Simulation summary

Task: estimate the r²SCAN result for a (001) film of RbNaCdO2 (about 7 Å thick (on the ordered crystal's own axes), with Cs for the outermost Rb).
Answer: E_vac − E_CBM 1.8 eV

Task: estimate the LDA result for Ta₄Cu₃ [P6/mmm, #191].
Answer: cell volume per atom 15 Å^3/atom

Q: What does SevenNet-l3i5 (machine-learned potential) give for YPt2Ge2 [P4/nmm] (remark: doubtful: it relaxed to a cell whose proportions differ from the given one's by over 8%)?
A: The G_VRH is 19.70 GPa, the E_VRH is 56.18 GPa, the C11 is 136.4 GPa, the C12 is 114.2 GPa, the C13 is 120.0 GPa and the C33 is 173.8 GPa.

Task: estimate the HSE result for Ag₈As (100) [I4/mmm, #139] (17.3 Å film).
Answer: work function φ 4.0 eV